Relaxed structures from a DFT study of Al(Me-amd)(C2H5) adsorbed on Al-terminated NiAl(100)

They can include metastable forms and reference structures, such as a clean host or a free molecule. Learned potentials proposed many of the starting structures, and made any amorphous part.

A slab (Al49C6H14N2Ni36), relaxed in rev-vdW-DF2 with the first 48 atoms held:
107
Lattice="10.3862 0 0 -3.9947 9.5872 0 0 0 27.5" pbc="T T F"
Al 1.997 0.4 6
Al 5.992 1.198 6
Al -0.399 1.997 6
Al 3.595 2.796 6
Al 7.59 3.595 6
Al 1.198 4.394 6
Al 5.193 5.193 6
Al -1.198 5.992 6
Al 2.796 6.791 6
Al 6.791 7.59 6
Al 0.399 8.389 6
Al 4.394 9.188 6
Ni 0 0 7.44
Ni 3.995 0.799 7.44
Ni 7.989 1.598 7.44
Ni 1.598 2.397 7.44
Ni 5.593 3.196 7.44
Ni -0.799 3.995 7.44
Ni 3.196 4.794 7.44
Ni 7.19 5.593 7.44
Ni 0.799 6.392 7.44
Ni 4.794 7.19 7.44
Ni -1.598 7.989 7.44
Ni 2.397 8.788 7.44
Al 1.997 0.4 8.881
Al 5.992 1.198 8.881
Al -0.399 1.997 8.881
Al 3.595 2.796 8.881
Al 7.59 3.595 8.881
Al 1.198 4.394 8.881
Al 5.193 5.193 8.881
Al -1.198 5.992 8.881
Al 2.796 6.791 8.881
Al 6.791 7.59 8.881
Al 0.399 8.389 8.881
Al 4.394 9.188 8.881
Ni 0 0 10.321
Ni 3.995 0.799 10.321
Ni 7.989 1.598 10.321
Ni 1.598 2.397 10.321
Ni 5.593 3.196 10.321
Ni -0.799 3.995 10.321
Ni 3.196 4.794 10.321
Ni 7.19 5.593 10.321
Ni 0.799 6.392 10.321
Ni 4.794 7.19 10.321
Ni -1.598 7.989 10.321
Ni 2.397 8.788 10.321
Al 6.806 7.595 11.737
Al 1.985 0.409 11.768
Al 5.995 1.19 11.766
Al -0.405 2.016 11.766
Al 3.587 2.812 11.772
Al 7.582 3.587 11.758
Al 1.212 4.429 11.803
Al 5.183 5.166 11.764
Al -1.166 6.007 11.762
Al 2.791 6.764 11.8
Al 0.412 8.374 11.766
Al 4.369 9.177 11.765
Ni 7.221 5.612 13.144
Ni 3.983 0.792 13.162
Ni -0.821 4.034 13.203
Ni 4.845 7.148 13.162
Ni -1.566 8.003 13.224
Ni 6.348 9.582 13.162
Ni 7.976 1.59 13.254
Ni 1.607 2.438 13.252
Ni 5.567 3.155 13.259
Ni 2.361 8.774 13.283
Ni 3.234 4.721 13.394
Ni 0.798 6.474 13.383
Al 1.842 0.381 14.596
Al 6.041 1.197 14.635
Al -0.428 2.016 14.594
Al 7.587 3.631 14.586
Al 1.157 4.405 14.64
Al 5.278 5.192 14.595
Al -1.236 6.012 14.628
Al 2.878 6.793 14.618
Al 6.801 7.582 14.584
Al 4.425 9.139 14.6
Al 3.614 2.664 14.721
Al 0.359 8.514 14.728
C 5.233 1.045 16.506
N 4.047 2.053 16.563
N 0.52 9.251 16.57
Al 2.794 0.565 16.921
H 4.974 3.818 17.372
H 2.039 7.967 17.389
H 3.202 3.729 17.507
H 0.362 7.389 17.531
H 7.031 0.502 17.565
C 6.22 1.242 17.643
H 6.693 2.232 17.56
C 4.128 3.134 17.567
C 0.999 8.286 17.583
H -0.006 1.018 18.216
H 4.216 2.751 18.595
H 0.939 8.684 18.607
H 5.778 1.158 18.652
H 0.974 2.391 18.743
C 2.051 0.471 18.753
C 0.78 1.321 18.928
H -2.171 9 18.98
H 2.816 0.775 19.492
H 0.354 1.24 19.941

A slab (Al49C6H14N2Ni36), relaxed in rev-vdW-DF2 with the first 48 atoms held:
107
Lattice="10.3862 0 0 -3.9947 9.5872 0 0 0 27.5" pbc="T T F"
Al 1.997 0.4 6
Al 5.992 1.198 6
Al -0.399 1.997 6
Al 3.595 2.796 6
Al 7.59 3.595 6
Al 1.198 4.394 6
Al 5.193 5.193 6
Al -1.198 5.992 6
Al 2.796 6.791 6
Al 6.791 7.59 6
Al 0.399 8.389 6
Al 4.394 9.188 6
Ni 0 0 7.44
Ni 3.995 0.799 7.44
Ni 7.989 1.598 7.44
Ni 1.598 2.397 7.44
Ni 5.593 3.196 7.44
Ni -0.799 3.995 7.44
Ni 3.196 4.794 7.44
Ni 7.19 5.593 7.44
Ni 0.799 6.392 7.44
Ni 4.794 7.19 7.44
Ni -1.598 7.989 7.44
Ni 2.397 8.788 7.44
Al 1.997 0.4 8.881
Al 5.992 1.198 8.881
Al -0.399 1.997 8.881
Al 3.595 2.796 8.881
Al 7.59 3.595 8.881
Al 1.198 4.394 8.881
Al 5.193 5.193 8.881
Al -1.198 5.992 8.881
Al 2.796 6.791 8.881
Al 6.791 7.59 8.881
Al 0.399 8.389 8.881
Al 4.394 9.188 8.881
Ni 0 0 10.321
Ni 3.995 0.799 10.321
Ni 7.989 1.598 10.321
Ni 1.598 2.397 10.321
Ni 5.593 3.196 10.321
Ni -0.799 3.995 10.321
Ni 3.196 4.794 10.321
Ni 7.19 5.593 10.321
Ni 0.799 6.392 10.321
Ni 4.794 7.19 10.321
Ni -1.598 7.989 10.321
Ni 2.397 8.788 10.321
Al 3.611 2.802 11.737
Al 1.986 0.372 11.765
Al 6.024 1.215 11.762
Al -0.404 1.969 11.8
Al 7.603 3.58 11.766
Al 1.175 4.385 11.765
Al 5.181 5.203 11.768
Al -1.195 5.984 11.765
Al 2.79 6.809 11.765
Al 6.782 7.605 11.772
Al 0.39 8.381 11.758
Al 4.408 9.222 11.804
Ni 4.025 0.819 13.146
Ni 1.651 2.358 13.161
Ni 5.624 3.21 13.225
Ni 3.156 4.792 13.165
Ni 7.18 5.584 13.16
Ni 2.373 8.827 13.197
Ni -0.833 3.979 13.282
Ni 0.786 6.384 13.25
Ni 4.8 7.227 13.251
Ni -1.627 7.949 13.264
Ni 7.99 1.679 13.383
Ni -3.959 9.507 13.402
Al 2.08 0.401 14.591
Al 5.956 1.217 14.626
Al -0.316 1.998 14.616
Al 3.607 2.79 14.585
Al 1.23 4.347 14.597
Al 5.041 5.175 14.604
Al -1.147 5.99 14.634
Al 2.765 6.812 14.597
Al 0.397 8.423 14.583
Al 4.348 9.195 14.641
Al 7.548 3.722 14.724
Al 6.807 7.446 14.724
C -1.949 5.83 16.506
N 7.71 4.457 16.566
N 7.254 6.843 16.576
Al 5.991 5.365 16.938
H -2.187 8.647 17.261
H -1.159 3.148 17.35
H 7.546 2.587 17.513
C -3.003 7.955 17.54
H 6.444 8.532 17.531
C 8.194 3.477 17.563
H -0.154 5.269 17.558
C -0.96 6.014 17.643
H -0.481 7.002 17.567
H 8.156 3.865 18.592
H -2.828 7.607 18.567
C 5.208 5.101 18.741
H 4.181 5.508 18.711
H -1.401 5.925 18.652
H 5.067 4.006 18.825
H 6.984 5.281 20.037
C 5.939 5.629 19.985
H 5.967 6.729 20.001
H 5.452 5.309 20.921

A slab (Al49C6H14N2Ni36), relaxed in rev-vdW-DF2 with the first 48 atoms held:
107
Lattice="10.3862 0 0 -3.9947 9.5872 0 0 0 27.5" pbc="T T F"
Al 1.997 0.4 6
Al 5.992 1.198 6
Al -0.399 1.997 6
Al 3.595 2.796 6
Al 7.59 3.595 6
Al 1.198 4.394 6
Al 5.193 5.193 6
Al -1.198 5.992 6
Al 2.796 6.791 6
Al 6.791 7.59 6
Al 0.399 8.389 6
Al 4.394 9.188 6
Ni 0 0 7.44
Ni 3.995 0.799 7.44
Ni 7.989 1.598 7.44
Ni 1.598 2.397 7.44
Ni 5.593 3.196 7.44
Ni -0.799 3.995 7.44
Ni 3.196 4.794 7.44
Ni 7.19 5.593 7.44
Ni 0.799 6.392 7.44
Ni 4.794 7.19 7.44
Ni -1.598 7.989 7.44
Ni 2.397 8.788 7.44
Al 1.997 0.4 8.881
Al 5.992 1.198 8.881
Al -0.399 1.997 8.881
Al 3.595 2.796 8.881
Al 7.59 3.595 8.881
Al 1.198 4.394 8.881
Al 5.193 5.193 8.881
Al -1.198 5.992 8.881
Al 2.796 6.791 8.881
Al 6.791 7.59 8.881
Al 0.399 8.389 8.881
Al 4.394 9.188 8.881
Ni 0 0 10.321
Ni 3.995 0.799 10.321
Ni 7.989 1.598 10.321
Ni 1.598 2.397 10.321
Ni 5.593 3.196 10.321
Ni -0.799 3.995 10.321
Ni 3.196 4.794 10.321
Ni 7.19 5.593 10.321
Ni 0.799 6.392 10.321
Ni 4.794 7.19 10.321
Ni -1.598 7.989 10.321
Ni 2.397 8.788 10.321
Al 1.961 0.364 11.719
Al 3.614 2.821 11.738
Al 5.195 5.199 11.733
Al 6.792 7.604 11.736
Al 6.009 1.202 11.769
Al -0.419 2.003 11.8
Al 7.615 3.592 11.769
Al 1.21 4.418 11.805
Al -1.158 5.982 11.785
Al 2.768 6.796 11.793
Al 0.407 8.339 11.788
Al 4.357 9.204 11.784
Ni 3.942 0.784 13.04
Ni 1.644 2.351 13.108
Ni 7.198 5.621 13.125
Ni 10.321 0.002 13.246
Ni 5.604 3.23 13.213
Ni 3.243 4.799 13.233
Ni 4.789 7.19 13.156
Ni 7.98 1.632 13.348
Ni -0.721 3.984 13.283
Ni -1.593 7.97 13.263
Ni 2.319 8.809 13.332
Ni 0.83 6.368 13.457
Al 1.933 0.388 14.533
Al 6.76 7.56 14.534
Al 5.928 1.253 14.609
Al 3.627 2.723 14.627
Al 7.599 3.678 14.598
Al 5.234 5.214 14.583
Al -1.235 5.976 14.637
Al 4.364 9.163 14.63
Al 1.327 4.279 14.732
Al 2.865 6.8 14.654
Al 0.321 8.508 14.716
Al -0.402 1.995 14.763
N 4.623 1.578 16.058
C 3.935 0.272 16.381
N 2.42 0.544 16.431
Al 1.474 2.344 16.652
H 5.385 3.356 16.908
H -2.045 8.137 17.076
C 5.001 2.381 17.249
H -3.379 9.314 17.184
C -2.293 9.186 17.321
H 1.581 9.168 17.588
C 0.486 9.257 17.675
H 5.793 1.897 17.841
H 0.1 8.242 17.835
H 4.133 2.569 17.901
H -0.362 4.275 18.241
H 1.248 5.002 18.335
H -2.056 9.366 18.382
H 4.257 0.266 18.577
C 1.246 2.821 18.575
C 0.611 4.207 18.758
H 0.606 2.048 19.039
H 2.213 2.769 19.108
H 0.436 4.453 19.818

A slab (Al49C6H14N2Ni36), relaxed in rev-vdW-DF2 with the first 48 atoms held:
107
Lattice="10.3862 0 0 -3.9947 9.5872 0 0 0 27.5" pbc="T T F"
Al 1.997 0.4 6
Al 5.992 1.198 6
Al -0.399 1.997 6
Al 3.595 2.796 6
Al 7.59 3.595 6
Al 1.198 4.394 6
Al 5.193 5.193 6
Al -1.198 5.992 6
Al 2.796 6.791 6
Al 6.791 7.59 6
Al 0.399 8.389 6
Al 4.394 9.188 6
Ni 0 0 7.44
Ni 3.995 0.799 7.44
Ni 7.989 1.598 7.44
Ni 1.598 2.397 7.44
Ni 5.593 3.196 7.44
Ni -0.799 3.995 7.44
Ni 3.196 4.794 7.44
Ni 7.19 5.593 7.44
Ni 0.799 6.392 7.44
Ni 4.794 7.19 7.44
Ni -1.598 7.989 7.44
Ni 2.397 8.788 7.44
Al 1.997 0.4 8.881
Al 5.992 1.198 8.881
Al -0.399 1.997 8.881
Al 3.595 2.796 8.881
Al 7.59 3.595 8.881
Al 1.198 4.394 8.881
Al 5.193 5.193 8.881
Al -1.198 5.992 8.881
Al 2.796 6.791 8.881
Al 6.791 7.59 8.881
Al 0.399 8.389 8.881
Al 4.394 9.188 8.881
Ni 0 0 10.321
Ni 3.995 0.799 10.321
Ni 7.989 1.598 10.321
Ni 1.598 2.397 10.321
Ni 5.593 3.196 10.321
Ni -0.799 3.995 10.321
Ni 3.196 4.794 10.321
Ni 7.19 5.593 10.321
Ni 0.799 6.392 10.321
Ni 4.794 7.19 10.321
Ni -1.598 7.989 10.321
Ni 2.397 8.788 10.321
Al 4.396 9.172 11.737
Al 2.002 0.41 11.758
Al 5.992 1.224 11.765
Al -0.379 2.018 11.766
Al 3.603 2.796 11.765
Al 7.614 3.61 11.8
Al 1.181 4.396 11.772
Al 5.212 5.187 11.766
Al -1.224 5.967 11.804
Al 2.783 6.798 11.768
Al 6.79 7.555 11.762
Al 0.38 8.387 11.766
Ni 6.385 9.552 13.147
Ni 8.047 1.565 13.163
Ni 3.198 4.807 13.162
Ni 4.795 7.156 13.222
Ni -1.641 7.996 13.199
Ni 2.384 8.829 13.162
Ni 3.996 0.814 13.251
Ni 1.625 2.438 13.26
Ni 5.593 3.233 13.28
Ni 0.767 6.369 13.253
Ni -0.716 3.99 13.398
Ni 7.117 5.56 13.381
Al 1.964 0.389 14.586
Al 6.048 1.187 14.599
Al -0.366 1.921 14.596
Al 3.617 2.75 14.634
Al 7.62 3.518 14.618
Al -1.223 6.03 14.641
Al 2.755 6.942 14.598
Al 6.761 7.615 14.626
Al 0.371 8.41 14.598
Al 4.405 9.18 14.582
Al 1.33 4.428 14.725
Al 5.065 5.182 14.723
C 3.453 3.556 16.505
N 2.065 4.26 16.568
N 4.45 4.751 16.562
Al 2.949 5.989 16.922
H 0.792 2.725 17.376
H 6.221 3.844 17.379
H 0.198 4.395 17.523
H 6.114 5.615 17.511
H 2.925 1.754 17.566
H 4.653 2.108 17.561
C 3.658 2.572 17.643
C 1.102 3.767 17.575
C 5.529 4.684 17.57
H 3.349 8.784 18.254
H 1.495 3.826 18.601
H 5.143 4.593 18.598
H 3.57 3.015 18.651
C 2.827 6.714 18.76
H 4.729 7.822 18.792
H 1.762 6.921 18.976
C 3.654 7.996 18.962
H 3.133 5.944 19.493
H 3.55 8.41 19.979

A slab (Al49C6H14N2Ni36), relaxed in rev-vdW-DF2 with the first 48 atoms held:
107
Lattice="10.3862 0 0 -3.9947 9.5872 0 0 0 27.5" pbc="T T F"
Al 1.997 0.4 6
Al 5.992 1.198 6
Al -0.399 1.997 6
Al 3.595 2.796 6
Al 7.59 3.595 6
Al 1.198 4.394 6
Al 5.193 5.193 6
Al -1.198 5.992 6
Al 2.796 6.791 6
Al 6.791 7.59 6
Al 0.399 8.389 6
Al 4.394 9.188 6
Ni 0 0 7.44
Ni 3.995 0.799 7.44
Ni 7.989 1.598 7.44
Ni 1.598 2.397 7.44
Ni 5.593 3.196 7.44
Ni -0.799 3.995 7.44
Ni 3.196 4.794 7.44
Ni 7.19 5.593 7.44
Ni 0.799 6.392 7.44
Ni 4.794 7.19 7.44
Ni -1.598 7.989 7.44
Ni 2.397 8.788 7.44
Al 1.997 0.4 8.881
Al 5.992 1.198 8.881
Al -0.399 1.997 8.881
Al 3.595 2.796 8.881
Al 7.59 3.595 8.881
Al 1.198 4.394 8.881
Al 5.193 5.193 8.881
Al -1.198 5.992 8.881
Al 2.796 6.791 8.881
Al 6.791 7.59 8.881
Al 0.399 8.389 8.881
Al 4.394 9.188 8.881
Ni 0 0 10.321
Ni 3.995 0.799 10.321
Ni 7.989 1.598 10.321
Ni 1.598 2.397 10.321
Ni 5.593 3.196 10.321
Ni -0.799 3.995 10.321
Ni 3.196 4.794 10.321
Ni 7.19 5.593 10.321
Ni 0.799 6.392 10.321
Ni 4.794 7.19 10.321
Ni -1.598 7.989 10.321
Ni 2.397 8.788 10.321
Al 2.014 0.425 11.739
Al 3.598 2.802 11.733
Al 5.194 5.208 11.736
Al 6.756 7.554 11.719
Al 6.017 1.194 11.77
Al -0.388 2.021 11.804
Al 7.63 3.584 11.785
Al 1.171 4.4 11.792
Al -1.191 5.944 11.787
Al 2.76 6.808 11.785
Al 0.418 8.393 11.77
Al 4.373 9.192 11.8
Ni -1.649 7.978 13.038
Ni 5.6 3.223 13.126
Ni -3.954 9.539 13.109
Ni 4.005 0.832 13.213
Ni 1.646 2.405 13.234
Ni 3.19 4.793 13.155
Ni 8.066 1.58 13.285
Ni 7.196 5.571 13.263
Ni 0.722 6.415 13.333
Ni 4.73 7.197 13.251
Ni -0.766 3.974 13.448
Ni 2.389 8.821 13.355
Al 5.161 5.164 14.527
Al 6.732 7.58 14.53
Al 2.027 0.326 14.625
Al 5.999 1.281 14.6
Al 3.636 2.817 14.585
Al 7.558 3.575 14.633
Al 2.766 6.763 14.632
Al 0.334 8.445 14.612
Al -0.274 1.885 14.723
Al 1.265 4.404 14.653
Al -1.277 6.111 14.712
Al 4.392 9.183 14.779
N -0.975 8.767 16.061
C -1.659 7.459 16.38
N -3.174 7.729 16.434
Al 6.268 9.533 16.664
H 3.758 0.962 16.924
H 6.742 5.71 16.995
H 5.411 6.886 17.169
C 6.499 6.749 17.29
C -0.604 9.566 17.257
H -0.014 6.766 17.579
C -1.108 6.851 17.668
H -1.491 5.833 17.823
H 0.198 9.088 17.841
H 2.523 0.146 17.915
H 6.747 6.876 18.353
C -0.184 0.64 18.537
H 9.239 1.183 18.586
H 0.586 1.43 18.601
H -1.332 7.44 18.576
H 5.535 8.515 19.735
H -3.092 8.737 19.73
C 6.332 9.275 19.732
H 10.265 0.223 20.694

A slab (Al49C6H14N2Ni36), relaxed in rev-vdW-DF2 with the first 48 atoms held:
107
Lattice="10.3862 0 0 -3.9947 9.5872 0 0 0 27.5" pbc="T T F"
Al 1.997 0.4 6
Al 5.992 1.198 6
Al -0.399 1.997 6
Al 3.595 2.796 6
Al 7.59 3.595 6
Al 1.198 4.394 6
Al 5.193 5.193 6
Al -1.198 5.992 6
Al 2.796 6.791 6
Al 6.791 7.59 6
Al 0.399 8.389 6
Al 4.394 9.188 6
Ni 0 0 7.44
Ni 3.995 0.799 7.44
Ni 7.989 1.598 7.44
Ni 1.598 2.397 7.44
Ni 5.593 3.196 7.44
Ni -0.799 3.995 7.44
Ni 3.196 4.794 7.44
Ni 7.19 5.593 7.44
Ni 0.799 6.392 7.44
Ni 4.794 7.19 7.44
Ni -1.598 7.989 7.44
Ni 2.397 8.788 7.44
Al 1.997 0.4 8.881
Al 5.992 1.198 8.881
Al -0.399 1.997 8.881
Al 3.595 2.796 8.881
Al 7.59 3.595 8.881
Al 1.198 4.394 8.881
Al 5.193 5.193 8.881
Al -1.198 5.992 8.881
Al 2.796 6.791 8.881
Al 6.791 7.59 8.881
Al 0.399 8.389 8.881
Al 4.394 9.188 8.881
Ni 0 0 10.321
Ni 3.995 0.799 10.321
Ni 7.989 1.598 10.321
Ni 1.598 2.397 10.321
Ni 5.593 3.196 10.321
Ni -0.799 3.995 10.321
Ni 3.196 4.794 10.321
Ni 7.19 5.593 10.321
Ni 0.799 6.392 10.321
Ni 4.794 7.19 10.321
Ni -1.598 7.989 10.321
Ni 2.397 8.788 10.321
Al 5.978 1.207 11.749
Al -0.352 1.979 11.734
Al 7.568 3.634 11.736
Al 2.001 0.366 11.801
Al 3.61 2.783 11.783
Al 1.216 4.369 11.76
Al 5.185 5.229 11.791
Al -1.225 5.991 11.761
Al 2.8 6.798 11.769
Al 6.769 7.604 11.811
Al 0.387 8.376 11.767
Al 4.403 9.179 11.758
Ni 8.025 1.652 13.031
Ni -0.801 3.964 13.115
Ni 3.188 4.801 13.209
Ni 0.751 6.317 13.155
Ni 2.398 8.823 13.199
Ni 4.032 0.748 13.29
Ni 1.632 2.364 13.262
Ni 5.633 3.223 13.277
Ni 7.184 5.596 13.277
Ni -1.596 7.893 13.292
Ni 10.335 0.043 13.364
Ni 4.728 7.305 13.383
Al 2.033 0.356 14.618
Al 6.029 1.215 14.589
Al -0.368 2.084 14.612
Al 3.63 2.796 14.618
Al 7.614 3.568 14.628
Al 5.153 5.228 14.616
Al 2.708 6.805 14.595
Al 0.42 8.296 14.598
Al 4.296 9.395 14.649
Al 1.267 4.403 14.668
Al -1.19 5.887 14.74
Al 6.777 7.6 14.657
N 7.334 0.949 16.08
C 7.875 2.362 16.345
N 9.378 2.38 16.463
Al -0.336 4.273 16.701
H 2.547 8.784 16.958
C 6.888 0.193 17.281
H 9.784 0.431 17.276
H 6.098 2.96 17.439
C -0.426 1.496 17.506
H 0.665 1.645 17.535
C 7.193 2.978 17.565
H 7.48 4.037 17.662
H 6.043 0.683 17.79
H 7.7 0.051 18.009
H 1.557 6.197 18.235
H -0.054 6.92 18.335
H 9.555 1.724 18.505
H 7.432 2.476 18.52
C -0.041 4.742 18.611
C 0.591 6.135 18.764
H 0.616 3.979 19.066
H -0.993 4.693 19.169
H 0.776 6.399 19.818
